Compound & Case & Functional & Remark & ΔE$_{IS}$ relative to a lone neutral passivated DB and HCl gas [eV] & TS energy vs. isolated neutral passivated site + HCl(g) [eV] & E$_{FS}$ relative to isolated neutral passivated site + HCl(g) [eV] & ΔE(∞), reactants and products each at infinite separation [eV] \\
\hline
trivalent Si center back-bonded to two N atoms and one O atom near the Si(001)/Si$_{4}$O$_{5}$N$_{2}$ interface & 4.1 Å into the amorphous Si4O5N2 from interface 1, total charge 0, reaction: Si-H + HCl → Si-Cl + H2 & HISS & one path at one site in one model; not checked against measurements & 0.59 & 1.38 & 0.70 & 0.54 \\